Computed values

r2SCAN run on rhombohedral Y8CuSe4S3 [R-3m] finished: hyperbolic window width = 0.00 eV, absorptive part ε2 of the interband dielectric function averaged from 800 to 2500 nm = 27
r2SCAN run on monoclinic Y3Ni4Zn7 [C2/m] finished: density of electronic states at εF = 0.50 per eV per atom